Simulation summary

Crystal & Symmetry & System & Functional & Remark & Density of states within about 0.2 eV of the Fermi level [states/eV per atom] \\
\hline
delta-tantalum nitride & Fm$\bar{3}$m, no. 225 & - & DFT (LDA) & doubtful & 0.371 \\
Al$_2$CHf$_4$N & P$\bar{3}$m1, no. 164 & under biaxial strain of +0.5% in the (0001) plane & DFT-PBE & - & 0.359 \\